Calculated properties

Formula  Case  Functional  Remark  Quadrupole coupling C_Q of ¹⁷O [MHz]  Field-gradient asymmetry η
amorphous InGaZnO4 of low density (5.24 g/cm³)  O atom (bonded to 1 In, 1 Ga and 1 Zn; 3.36 Å from the defect) at an O vacancy (charge +2; the missing O was bonded to 2 Ga and 2 Zn; nearest metals Zn at 1.8 Å, Zn at 2.5 Å, Ga at 2.5 Å, Ga at 2.6 Å and Zn at 3.5 Å)  r2SCAN meta-GGA  such values missed their lab check; a learned potential made the glass; includes a lasting rearrangement of the glass  5.43  0.21